First-principles data

| Formula | Space group | System | Method | Remark | Result |
|---|---|---|---|---|---|
| In3AlSbN3 | Pmm2, orthorhombic | - | r²SCAN | doubtful | density of states within about 0.2 eV of the Fermi energy 0.113 states/eV per atom |
| NbPt | P4/mmm, tetragonal | - | LDA | - | density of states within about 0.2 eV of the Fermi energy 0.573 states/eV per atom; average electron speed at the Fermi level 6.384 10⁵ m/s |
| La2Ru2GeSi | P4mm, tetragonal | at p = 2 GPa | MS-PBEl | - | density of states within about 0.2 eV of the Fermi energy 0.749 states/eV per atom |
| Cs2NaHgF6 | Fm-3m, cubic | at p = 4 GPa | r²SCAN | doubtful: the average over energy may be far from the value at the Fermi level itself, and can even change the other way | density of states within about 0.2 eV of the Fermi energy 0.841 states/eV per atom |
| Os3As2 | P-3m1, trigonal | - | optB88-vdW | - | density of states within about 0.2 eV of the Fermi energy 0.764 states/eV per atom; modulus of rigidity (Hill average) 60.20 GPa; E_Hill 164.9 GPa; elastic modulus C11 317.4 GPa; elastic modulus C12 202.4 GPa; elastic modulus C13 161.6 GPa |
| W2TaSi6 | Fmmm, orthorhombic | - | GGA-PBEsol | - | density of states within about 0.2 eV of the Fermi energy 0.262 states/eV per atom; modulus of rigidity (Hill average) 173.6 GPa; E_Hill 411.5 GPa; Hill-averaged Poisson ratio 0.185; polycrystalline P-wave velocity 6.818 km s⁻¹; transverse elastic wave velocity in the polycrystal 4.237 km s⁻¹ |
| Ge3C | R-3m, rhombohedral | using the Si3C cell parameters | GGA-PBEsol | - | density of states within about 0.2 eV of the Fermi energy 0.210 states/eV per atom |
| GdCuMnGe2 | I-4m2, tetragonal | (100) plane strained biaxially by -3.6% | PBEsol+U | - | density of states within about 0.2 eV of the Fermi energy 0.525 states/eV per atom; degree of spin polarisation around E_F -24.58 %; largest local spin magnetic moment μ_spin 6.954 μ_B |
| Ta2MoSe4Te2 | P3m1, trigonal | -1.2% [11-20] uniaxial strain | r2SCAN+rVV10 | - | density of states within about 0.2 eV of the Fermi energy 0.638 states/eV per atom; E_strained − E_unstrained 1.499 meV per atom; axial stress under uniaxial loading (tensile positive) -1.668 GPa |
| MnCoP4 | P2/m | - | r²SCAN | - | density of states within about 0.2 eV of the Fermi energy 0.146 states/eV per atom; degree of spin polarisation around E_F -36.09 %; largest local spin magnetic moment μ_spin 0.706 μ_B |
| BaCdIn3 | I-4m2 | -2% uniaxial strain along [100] | r2SCAN+SOC | - | density of states within about 0.2 eV of the Fermi energy 0.285 states/eV per atom |
| Mg3TaIr4 | P4/mmm, tetragonal | - | r²SCAN | - | density of states within about 0.2 eV of the Fermi energy 0.197 states/eV per atom |